DFT results

Q: What does PBEsol give for a two-dimensional (2D) nanosheet of TaNI [P3m1, #156] (1 layer)?
A: The work function is 3.54 eV.

Task: estimate the PET-MAD-S 1.6 (machine-learned potential) result for the point defect V_Se⁰ (site 2 of 3) in NbMoSe₃Te [P3m1, #156] (under +0.8% of biaxial strain in the (0001) plane (on the ordered crystal's own axes), 24-atom cell, from the pure elements) (remark: doubtful: it includes the strain energy of another functional's geometry).
Answer: formation energy 2.93 eV

Task: estimate the PBE+D3(BJ) result for a (0001)-oriented In₃Sr surface [P6₃/mmc, #194] (7.5 Å film).
Answer: work function 3.01 eV

Q: What does optB88-vdW give for a two-dimensional (2D) nanosheet of 1T-PtSSe (2 layers) (remark: doubtful)?
A: The electron affinity is 5.54 eV.

Q: What does SevenNet-0 (machine-learned potential) give for a (100)-oriented Co₂Pd surface [Immm, #71] (5.2 Å film)?
A: The surface energy is 2.27 J/m².

Q: What does rSCAN give for a (11-20)-oriented ordered Si₀.₅Ge₀.₅ surface [R-3m, #166] (7.9 Å film, hydrogen-capped) (remark: doubtful: it includes the strain energy of another functional's geometry)?
A: The surface energy relative to the bulk and H2 molecules is 0.205 J/m².

Q: What does LDA give for a (100)-oriented ordered HgSe₀.₈Te₀.₂ surface [I-4m2, #119] (4.4 Å film)?
A: The electron affinity is 4.29 eV.

Q: What does PBEsol give for a (001) film of HfTa2Ge2Si4 (about 13 Å thick (on the ordered crystal's own axes), with Ti for the outermost Si)?
A: The computed band gap is 0.00 eV.

Task: estimate the PBEsol result for a (010)-oriented Ta₂WCN₂ surface [Amm2, #38] (17.5 Å film).
Answer: surface energy 3.57 J/m²

Q: What does LDA give for the point defect V_O⁰ (next to 2 Re) in Re₃MoO₁₂ [Im-3m, #229] (32-atom cell)?
A: The mean outward shift of the defect site's first shell of neighbours is 0.066 Å and the largest shift of a host atom is 0.110 Å.

Task: estimate the PBE0@PBE result for the (0001) surface of β-Si3N4 [P63/m] (5.8 Å film).
Answer: computed band gap 4.46 eV
When bulk Si3N4 (amorphous) is measured, the band gap is 5.0 eV (stoichiometric).

Q: What does SevenNet-0 (machine-learned potential) give for TiSi2O6 [C2]?
A: The volume is 15.9 Å³ per atom.